First-principles data

Within r2SCAN+D3(BJ)-ATM+SOC, Si_C in Nb₃Mo₃CN₅ (space group P3m1) (1 in every 4 substituted) (remark: doubtful: it includes the strain energy of another functional's geometry) is found to have a substitution energy E_sub of 4.07 eV.

Cu_Pt in Sr-Pt-Ga-Al compound SrPt₂GaAl (space group I4̄m2) (1 in every 10 substituted) was studied in SevenNet-l3i5 (machine-learned potential), where its substitution energy E_sub equals 1.67 eV.

Within TM, Zn_Al (8-fold site) in Nb-Co-Al compound NbCo₂Al₃ (space group P4/mmm) (1 in every 12 substituted) (remark: doubtful: it includes the strain energy of another functional's geometry) is found to have a substitution energy E_sub of 0.99 eV.

Zn_Sn in Ba-Ca-Al-Sn compound Ba₄CaAl₅Sn (space group P6̄m2) (1 in every 4 substituted) was studied in DFT (r2SCAN), where its substitution energy E_sub equals 2.19 eV.

Pb_Al in aluminate sodalite Cd₄Al₆O₁₂Te (1 in every 12 substituted) was studied in MACE-MPA-0 (machine-learned potential), where its substitution energy E_sub equals 6.57 eV.

Within hybrid DFT (HSE06), Na_Ca (6-fold site) in Ca-Cu compound Ca₃Cu₂ (space group P4/mbm) (1 in every 18 substituted) is found to have a substitution energy E_sub of 0.61 eV.

Within TM, Cd substituting for Ca in CaFeCoC2 (space group I-4m2) (1 in 5) (remark: doubtful: it includes the strain energy of another functional's geometry) is found to have a substitution energy E_sub of 2.77 eV.

Mn_Ni (5-fold site) in La₂Ni₃IrGe₄ (lanthanum nickel iridium germanide) (space group P4̄m2) (1 in every 12 substituted) was studied in SevenNet-l3i5 (machine-learned potential), where its substitution energy E_sub equals 1.04 eV.